Simulation summary

Formula  Symmetry  Case  Theory  Remark  Result
elementary step Si(CH3)3(N(C(CH3)(NCH3))(CH3))* → Si(CH3)2(N(C(CH3)(NCH3))(CH3))* + CH3* on a Co(0001) slab  -  -  rev-vdW-DF2  this method missed its lab check  intrinsic activation energy of the surface step, from the adsorbed reactant 0.78 eV; transition-state energy relative to the gas-phase reactant -0.61 eV
reaction Sc(acac)3* → Sc(acac)2* + acac* on Al/Sc-terminated Al3Sc(111) precovered with 3.4 C2H5 per nm²  -  2.03 nm² cell, acac: acetylacetonate  r2SCAN+rVV10//rev-vdW-DF2  the same calculation in rev-vdW-DF2 missed its lab check on clean surfaces' barriers; the layer rearranges into a higher form than its reference, and a lower one may exist; DFT didn't follow the whole path  intrinsic activation energy of the surface step, from the adsorbed reactant 0.86 eV
the reaction HCHO* → HCO* + H* on Rh(100)  -  -  harmonic transition-state theory on rev-vdW-DF2  this method missed its lab check on barriers  200 °C forward rate constant, log10(k/s⁻¹) 12.7; 300 °C forward rate constant, log10(k/s⁻¹) 12.8; 400 °C forward rate constant, log10(k/s⁻¹) 12.8; 300 °C reverse rate constant per site at unit coverages, log10(k/s⁻¹) 6.7; log10 of the reactive sticking probability at 300 °C 0.0
amorphous As2Se3  -  reaction As-As + HCl → As-Cl + H-As of one molecule with one As-As bond, at one 2.48 Å bond picked as typical, with the attacked As bonded to 2 Se and 1 As, and the leaving As to 2 Se and 1 As at angles of 97° and 102° to the bond  r2SCAN+rVV10  this method missed its lab check on reaction energies; a learned potential made the glass; the attacked bond doesn't fully break  ΔG_rxn (25 °C, each gas at 1 bar) 0.84 eV; ΔG_rxn (400 °C, each gas at 1 bar) 1.41 eV; ΔG_rxn (900 °C, each gas at 1 bar) 2.13 eV
GaSb  F-43m  in uniaxial strain normal to (110), lateral lattice held  RPBE  -  true tensile stress at 18% strain 7.84 GPa; true tensile stress at 21% strain 8.15 GPa; true tensile stress at 24% strain 8.20 GPa; true tensile stress at 27% strain 8.09 GPa; true tensile stress at 30% strain 7.85 GPa
hexagonal La2O3  No. 164  Hf–Hf defect pair (Hf_La–Hf_La), charge -1, spin 1/2, about C1 symmetry, nucleus: O with 4 La at 2.32 to 2.39 Å, 4.5 Å from the atom with the most spin  DD-PBE0 on HSE06 geometries  this charge is never the stable one; the cell is far too small for this state  isotropic hyperfine interaction with the oxygen-17 nucleus -2.29 MHz; uniaxial hyperfine constant b of the oxygen-17 nucleus (A∥ = a + 2b) -3.67 MHz; C_Q(¹⁷O) 0.84 MHz; ∫(ρ↑ − ρ↓) dV over the atom's Voronoi cell 0.069 electrons
zincblende ZnS(110) surface with one H2S adsorbed per surface Zn atom and 1/3 of the molecules dissociated to SH + H  -  band of the Mo-Cl stretch of Cl bonded to Mo (mixed with the skeletal bend at Mo bonded to Cl, two O and S; one mode per cell) at the reacting site after the step S-H* + MoO2Cl2 → S-MoO2Cl* + HCl, 1.2 nm² surface cell  DFT-PBEsol  the product may have lower forms  mean bond distance of the stretching bonds 2.253 Å
α-SnO  -  H–F defect pair (H_i–F_O), charge +2, atom: F with 4 Sn at 2.26 to 2.48 Å and 4 O at 2.51 to 2.72 Å, part of the defect  HSE06 ΔSCF on r2SCAN geometries  such values missed their lab check, which had only other elements  ΔE_B(F 1s) relative to F_O (q = +1) -0.10 eV
the reaction MoH2(EtCp)2* → MoH(EtCp)2* + H* on Mo(110) precovered with 9.1 NH per nm²  -  1.75 nm² cell  harmonic transition-state theory on rev-vdW-DF2  this method missed its lab check on clean surfaces' barriers; the layer rearranges into a higher form than its reference, and a lower one may exist; an adsorbate's ring lies on the surface, and has nearly left its metal; the layer has a lower arrangement that the search missed; the barrier may be far too high, as the path may not begin at the reactant's lowest pose; may be too fast, as any rise to the separated fragments isn't counted  200 °C forward rate constant, log10(k/s⁻¹) 9.6; 300 °C forward rate constant, log10(k/s⁻¹) 10.2; 400 °C forward rate constant, log10(k/s⁻¹) 10.7
GaN(10-10), with one NH2 on each top Ga and one H on each top N, after replacing 6.1 NH2 per nm² by Br  -  0.99 nm² cell  r2SCAN+rVV10  from a provisional projection  back-bond strength as mean ICOHP before modification, Ga–N bonds that stay intact at surface Ga bonding to 1 added Br -5.46 eV; final-state average ICOHP of the unbroken back bonds to N of surface Ga atoms having 1 added Br neighbours -5.43 eV
the gas-phase oxidative addition Pt(CH3)2(CO)2 + HBr → PtH(CH3)2Br(CO)2  -  -  r2SCAN-D4//ωB97X-D3(BJ)  the same calculation in ωB97M-V missed its lab check on transition metals' reaction enthalpies; the path may end in a higher isomer of the product  reaction enthalpy ΔH_r (298 K) -5.5 kJ/mol
HfSSe over ZrS2 (Se, Hf and S planes from the bottom up) at the AbC AbC/AbC BcA midpoint stacking  -  sites labeled bottom to top, uppercase for anions and lowercase for cations, strained to the same lattice parameter  HSE06-D3(BJ) on r2SCAN+rVV10 geometries  not checked against measurements  electrostatic potential difference (vacuum above minus vacuum below) 60.7 mV
o-HfO2  No. 29  Ta–Si defect pair (Ta_Hf–Si_Hf), ground-state configuration in each charge state  hybrid DFT (HSE06)  not checked against measurements  defect relaxation volume in charge state -2 at E_F = E_VBM 6.4 Å^3; relaxation volume in charge state -2 with the Fermi level at the conduction band minimum 3.6 Å^3
the gas-phase oxidative addition Rh(hfac)(CO)2 + HCl → RhH(hfac)Cl(CO)2  -  hfac: hexafluoroacetylacetonate  PBE0-D3(BJ)//ωB97X-D3(BJ)  the same calculation in ωB97M-V missed its lab check on activation energies  enthalpy of the singlet transition state relative to the separated reactants at 298 K 85.7 kJ/mol
4H-SiC  -  C–S defect pair (C_i–S_C), C(h) site, total magnetization 0 μ_B (q = 0) and 1 μ_B (q = -1)  hybrid DFT (HSE06)  it has rearranged away from the named sites  transition level ε(0/-) measured from the VBM 3.04 eV; transition level ε(0/-) measured down from the CBM 0.10 eV
RuSi  Pm-3m  Ge migration by the interstitial mechanism  optB86b-vdW on r2SCAN geometries  not checked against measurements  in-plane migration barrier, (100) plane 0.76 eV; 3D migration barrier 0.76 eV; highest saddle-point energy along the Ge diffusion path relative to bulk Ge 7.72 eV; energy of the true interstitial relative to the lowest-energy configuration, in which it occupies a host site 0.57 eV; interstitial migration energy E_m along a path that never takes a substitutional site 0.47 eV
bare (100)-oriented copper surface  -  ordered monolayer of the phosphonic acid C11H26NO3P (R-PO(OH)2 → RPO3H* + ½ H2, R = 11-aminoundecyl)  r2SCAN+rVV10 on rev-vdW-DF2 geometries  not checked against measurements; a small difference, which magnifies errors; at one density or more, a proton has passed between the heads, so the equation gives their average form  grafting energy per additional molecule between grafting densities of 4.51 and 5.26 nm⁻² (negative = favourable) -2.8 eV
aqueous H2O2 etch step on an oxidized Ti nitride surface (cluster Ti(OH)3-NHTi(OH)3, Ti-N bond broken, O-O bond kept)  -  with 3 extra explicit water molecules and 1 M etchant, route where the new group first attaches to the metal  ωB97M-V/C-PCM//B3LYP-D4  this method missed its lab check; the change with temperature is unreliable; the metal has fewer neighbors than in many solids, so may react far more easily than its film; the metal may hold too few waters; ωB97M-V's barriers on metals are below measured ones; forms with a further bridge, which can be much lower, were left out  log10 k (Eyring, per bond, k in s⁻¹, 80 °C, 1 M etchant) 9.5
α-quartz SiO2(10-10) surface with 7.6 vicinal Si-OH groups per nm²  -  etch step (*O)2SiF2 + HF(g) → (*O)SiF3 + *OH (HF breaking the Si-O back bond; once the site has reacted with 1 HF), cell area 1.31 nm²  HSE06-D3(BJ)//r2SCAN+rVV10 with a ωB97M-V cluster correction  not checked against measurements  E_ads = E(surface + reactant) − E(surface) − E(reactant) -0.71 eV; E(product) − E(separated reactants) -0.27 eV
a single H adatom on bare NiAl(110)  -  -  rev-vdW-DF2  the same calculation in r2SCAN+rVV10 missed its lab check on barriers  lowest hopping diffusion barrier 0.202 eV; adatom migration barrier for hopping in the second most favorable direction 0.699 eV
clean rutile SnO2 (110) surface  -  ordered monolayer of the sulfonic acid C18H38O3S (R-SO3H → RSO3* + H*, R = octadecyl, H* on a surface anion)  rev-vdW-DF2  this kind of calculation missed its lab check; sensitive to the slab's thickness; at one density or more, not every molecule is bonded to the surface  surface coverage that minimizes the energy per molecule (out of 2.33, 3.11 and 4.66) 2.33 molecules/nm²
C  No. 227  N–Ge defect pair (N_C–Ge_C), charge state 0, Cs symmetry  PBEsol at r2SCAN's lattice  -  mean N–C distance (defect N to 2 C neighbours) 1.428 Å
Al2SbAs  P-4m2  interstitial W, an ordered alloy, in the growth that favours it most, with chemical potentials relative to the elements of 0 eV for W  r2SCAN+rVV10 with HSE06 band edges  a lower state may be missing; an unsure finite-size correction; not checked against measurements  E_f(q = +3, E_F = E_VBM) 2.85 eV
reconstructed C54 TiSi2(001) slab with 11.5 F per nm² adsorbed  -  1.57 nm² supercell  RPBE//r2SCAN+rVV10  a rebuilt layer, which a real surface needn't reach  work function Φ 4.83 eV; ΔWF vs. unmodified surface 0.53 eV
wz-AlN:Sr,Ti with 12.5% Sr and 12.5% Ti as percentages of all cation sites  -  stress-free, one Al36Sr6Ti6N48 SQS, most favourable unconstrained ferroelectric reversal path identified in a cell of 48 f.u.  r2SCAN+rVV10  -  volume per cation site at the transition state 23.54 Å^3; c/a ratio at the transition state 1.599; calculated energy gap (at the transition state) 1.78 eV
CH2CHCH/IrAl(110) adsorption system (Al/Ir-terminated, 5.9 Al(CH3)/nm² preadsorbed)  -  supercell area of 1.02 nm²  optB88-vdW//rev-vdW-DF2  the same calculation in rev-vdW-DF2 missed its lab check on clean surfaces  formation energy relative to CH4(g) and H2(g) 4.12 eV; adsorption energy penalty vs. the clean surface (positive = weaker binding) 1.27 eV
α-In2Se3-type monolayer of Al2SSe2 (Se-Al-S-Al-Se from the bottom)  -  in a form with sixfold metals and the middle anion off-centre, on its own relaxed lattice  DFT (LDA)  not checked against measurements  relative energy with respect to the polar structure 67.19 meV per 5-atom cell
SiO2 on the polar faces of 4H-SiC  -  Si atom (bonded to 1 H at 1.46 Å and 3 C at 1.87 to 1.92 Å; bonded to the added H; 0.8 Å into the 4H-SiC from the interface at the Si face (0001) of 4H-SiC) at an O vacancy with added 2 H (charge 0; 1.0 Å into the amorphous SiO2 from the interface at the Si face (0001) of 4H-SiC) in a stack  HSE06 ΔSCF  atoms' shifts narrowly missed their lab check; one small model of the interface; the frozen core made Si's shifts 12% too large in test molecules  Si 2p XPS peak shift toward higher binding energy relative to the mean line inside defect-free 4H-SiC -0.18 eV
regular Si-Si bond with added F near the interface of SiO2 on Si0.75Ge0.25(001) strained to Si  -  at a depth of 1.6 Å in the Si0.75Ge0.25 from interface 1  HISS  one site in one model; shallow levels aren't counted; its depth differs with its charge  equilibrium charge state with E_F = E_VBM of Si0.75Ge0.25 1 e; stable charge state at the CBM of Si0.75Ge0.25 -1 e
amorphous InGaZnO4  -  In atom (bonded to 5 O and 1 H; to 5 O without the defect; 2.24 Å from the defect) at an O vacancy with one H 4.1 Å away (charge -1; as H on metal; the missing O was bonded to 2 Ga and 1 Zn; the metals nearest to the vacant site are In at 2.0 Å, In at 2.1 Å, In at 2.4 Å, Ga at 2.8 Å and Ga at 3.5 Å)  HSE06 on r2SCAN geometries  such values missed their lab check, which had only other elements; a learned potential made the glass; it may ionize in a larger cell; metals trap two of the electrons, and in HSE06 such forms are almost never as stable as charge +1  nuclear quadrupole interaction constant C_Q(¹¹⁵In) -178 MHz
inward H diffusion at Ru(10-11)  -  most weakly bound H of a 10.6 atoms/nm² adlayer (7 per cell), others left on the surface, from its most stable surface site to the most stable site up to 2.15 Å deep, no tunneling  RPBE + harmonic transition-state theory on rescaled rev-vdW-DF2 geometries and vibrations  not checked against measurements; the saddle leads to a state with another adatom moved  log₁₀(k/s⁻¹) at 200 °C -0.9; log₁₀(k/s⁻¹) at 300 °C 1.6; log₁₀(k/s⁻¹) at 400 °C 3.3
Al4Sb3As  No. 215  Fe-for-Al substitution (Fe_Al), ordered phase of the alloy, optimal growth conditions for incorporation, chemical potentials of -0.1 eV (Fe) and -0.48 eV (Al) relative to their elemental references  r2SCAN+rVV10 with HSE06 band edges  not checked against measurements  E_f(q = +2, E_F = E_VBM) 2.04 eV; E_f(q = 0, E_F = E_VBM) 1.46 eV; E_f(q = -1, E_F = E_VBM) 2.28 eV; E_f(q = -2, E_F = E_VBM) 4.08 eV; defect formation energy with E_F halfway between the VBM and CBM 1.46 eV